DFT (LDA) gives CdHgSeTe (P2) a computed gap between filled and empty levels of 0.176 eV.